Within BLYP, the (010) surface of HfTiSi4 (space group Amm2) (7.2 Å film) is found to have a work function of 3.85 eV. A sheet of BiSbSe3 (space group R3m) (2 layers) was studied in PET-OMAD-S+D3(BJ) (machine-learned potential), where its cleavage energy equals 0.68 J/m2. Within r²SCAN, neutral F in an interstitial position in wurtzite aluminium phosphide (space group P63mc) (36 atoms per supercell) is found to have a calculated widest gap near the Fermi level of 2.288 eV and a calculated gap between filled and empty levels of 0.000 eV. Experimentally, undoped AlP (F-43m) has a band gap of 2.42 eV (298 K). The (10-10) face of Zr2TaC3 (space group P-3m1) (5.6 Å thin film) was studied in r²SCAN, where its surface energy equals 3.42 J/m2. La2Pt3AuSn3Si (space group P1) was studied in PBEsol, where its density of states within about 0.4 eV of the Fermi level equals 0.489 states/eV per atom and its energy of mixing from La2Pt3AuSi4 and La2Pt3AuSn4 in the C2 structure equals 22.39 meV/atom. Within MACE-MPA-0 (machine-learned potential), Ba3Al3Si2Ge (space group R32) is found to have a shear modulus (Hill average) of 31.17 GPa, a Young's modulus (Hill average) of 75.07 GPa, a highest zone-centre vibration of the computed cell of 366.2 cm⁻¹, an energy of mixing from BaAlGe and BaAlSi in the P-6m2 structure of -2.309 meV/atom, a Poisson's ratio (Hill average) of 0.204 and a longitudinal speed of sound in a polycrystal of 4.501 km/s. Within PBEsol, TiNi2Al (space group Fm-3m) is found to have a density of states within about 0.4 eV of the Fermi level of 0.788 states/eV per atom. The (100) face of VW (space group Cmmm) (10.8 Å thin film) was studied in optB88-vdW (remark: doubtful: it includes the strain energy of another functional's geometry), where its surface energy equals 3.59 J/m2. Within PW91, the (111) face of AuBi2 (space group Fm-3m) (16.4 Å thin film) (remark: doubtful) is found to have a density of states within about 0.2 eV of the Fermi level of 0.476 states/eV per atom. An In atom occupying a Mg lattice site in C15b MgCu4Sn (substitution level 1/4) was studied in MS2 (remark: doubtful: it includes the strain energy of another functional's geometry), where its substitution energy equals 0.75 eV. Within HSE06, orthorhombic magnesium silicon nitride (space group Pna21) is found to have a calculated band gap of 5.36 eV. Experiment gives it a band gap of 5.6 eV (X-ray emission and absorption). A neutral Al interstitial in InGaAlP3 (space group P3m1) (24-atom cell) was studied in HSE06, where its calculated widest gap near the Fermi level equals 1.034 eV and its calculated gap between filled and empty levels equals 0.000 eV. A P atom occupying a Se lattice site (site 1 of 5) in SnSSe (space group P3m1) (dopant: P, 20%) was studied in rev-vdW-DF2, where its calculated gap between filled and empty levels equals 0.000 eV. Within SevenNet-0 (machine-learned potential), BiSbSn2O7 (space group Imma) is found to have a volume of 13.8 Å³/atom. Bi substituting for Ti in Ti2HfCN2 (space group Immm) (under -0.8% of biaxial strain in the (100) plane (on the ordered crystal's own axes), 25% Bi) was studied in PBEsol, where its lattice constant a equals 3.289 Å, its lattice constant b equals 4.355 Å, its lattice constant c equals 9.097 Å, its mean distance from the doped site to its 6 nearest neighbours equals 2.350 Å and its change in volume per atom equals 6.766 %. The (001) face of MnAu2 (space group I4/mmm) (13.0 Å thin film) was studied in PBEsol, where its work function equals 4.90 eV. Within SCAN, IrPtCu (space group P3m1) is found to have a volume of 13.3 Å³/atom. Within PBEsol, the (100) surface of Ru5Rh (space group C2/m) (19.6 Å film) is found to have a surface energy of 2.97 J/m2. Within r²SCAN, a neutral Si monovacancy (site 2 of 2) in SnSi2Ge3 (space group P3m1) (24 atoms per supercell) is found to have a mean outward shift of the defect site's first shell of neighbours of -0.063 Å and a largest shift of a host atom of 0.327 Å. Within PET-OMAD-S (machine-learned potential), Nb3C2 (space group P4/mbm) is found to have an elastic constant C44 of 121.0 GPa, a highest zone-centre vibration of the computed cell of 557.5 cm⁻¹, a Poisson's ratio (Hill average) of 0.288, a longitudinal speed of sound in a polycrystal of 7.176 km/s, a transverse speed of sound in a polycrystal of 3.913 km/s and an elastic Debye temperature of 570.7 K. The (100) surface of Sr2GaTaO6 (space group I4/m) (5.5 Å film) was studied in PBEsol, where its ionization energy equals 5.03 eV. Within HSE06, the (110) face of half-Heusler ScAuSn (16.1 Å thin film) is found to have a calculated band gap of 0.00 eV. Within PBEsol, the (110) face of W2MoSi6 (space group C2/m) (8.5 Å thin film) is found to have a calculated band gap of 0.00 eV. Within r2SCAN+SOC, an I atom occupying a Te lattice site in PbCdTe2 (space group R-3m) (substitution level 1/14) (remark: doubtful) is found to have a density of states within about 0.4 eV of the Fermi level of 0.153 states/eV per atom.